formula  symmetry  system  method  remark  result
tetragonal Ti3Ir2Pt  P4/mmm, no. 123  -  AM05  -  electronic density of states near the Fermi level (within about 0.2 eV) 1.001 states/eV per atom
tetragonal Pb3Sn2SeTe4  I4mm, no. 107  -  PET-OMAD-S (machine-learned potential)  without LO-TO splitting  top zone-centre optical mode 114 cm^-1
trigonal MgBeZn4Te6  P3m1, no. 156  -  DFT-HSE06  -  calculated E_gap 2.5 eV
hexagonal BaCaBiH  P-6m2, no. 187  -  SevenNet-0 (machine-learned potential)  -  cell volume per atom 31 Å³/atom
orthorhombic Ag2PbSiS2Se2  Fmm2, no. 42  -  SCAN  doubtful: it includes the strain energy of another functional's geometry  formation energy -0.4 eV atom⁻¹
tetragonal La2PdZnAs2O2  P-4m2, no. 115  -  MACE-MPA-0 (machine-learned potential)  -  frequency of the lowest Γ-point optical mode (negative values denote imaginary frequencies) 56.89 cm^-1
tetragonal WZnAl2  I-4m2, no. 119  -  mBEEF  -  formation energy -0.1 eV atom⁻¹
Sn2SiGeO8  I-4m2  -  HISS  -  frequency of the lowest Γ-point optical mode (negative values denote imaginary frequencies) 108.4 cm^-1
orthorhombic SnGe2N4  Imma, no. 74  +1.5% biaxial strain in (010), no Poisson relaxation  DFT-r2SCAN  -  elastic strain energy 8.372 meV per atom; mean biaxial stress (tension positive) 7.860 GPa
monoclinic LuGaNb2O8  Cm, no. 8  -  r²SCAN+D3(BJ)-ATM  -  calculated smallest direct gap 3.997 eV
rhombohedral ordered Cd0.2Zn0.8Se0.8Te0.2  R3m, no. 160  -  GAM  -  cell volume per atom 27 Å³/atom
orthorhombic Rb2K3AgO2Te  Pmm2, no. 25  +3% biaxial strain in (100), no Poisson relaxation  DFT-PBEsol  -  static relative permittivity 9